We ran r2SCAN meta-GGA on orthorhombic ZnMg2SrF8 [Cmmm] and found that its static dielectric constant κ is 9.5.
We ran r2SCAN meta-GGA on monoclinic Hf2SrF10 [C2/c] and found that its static dielectric constant κ is 7.9.